Formula, Case, Theory, Remark, Result
gaseous thd, "name: the neutral radical of the 2,2,6,6-tetramethyl-3,5-heptanedionato ligand", ωB97X-D3(BJ), -, zero point energy (ZPE) 7.629 eV
gaseous IrO2I, name: iododioxoiridium, ωB97X-D3(BJ), -, zero point energy (ZPE) 0.187 eV
gaseous W(CO)4(N2), name: tetracarbonyl(dinitrogen)tungsten, ωB97X-D3(BJ), -, zero point energy (ZPE) 1.135 eV
gaseous SiN, name: silicon mononitride, ωB97X-D3(BJ), -, zero point energy (ZPE) 0.035 eV; harmonic frequency ω_e 567 cm⁻¹
gaseous NiOCl, name: chlorooxonickel, ωB97X-D3(BJ), -, zero point energy (ZPE) 0.066 eV
gaseous AsH(NMe2), name: (dimethylamido)hydridoarsenic, ωB97X-D3(BJ), -, zero point energy (ZPE) 2.447 eV
gaseous SnF(OH)3⁻, "doublet, anion of: fluorotrihydroxotin", ωB97X-D3(BJ), -, zero point energy (ZPE) 1.115 eV; lowest normal-mode frequency (harmonic) 100 cm⁻¹; maximum harmonic wavenumber ν̃_max 3879 cm⁻¹
gaseous GaMe2(iPr)⁻, "doublet, anion of: isopropyldimethylgallium", ωB97X-D3(BJ), the ion is at best metastable, zero point energy (ZPE) 4.414 eV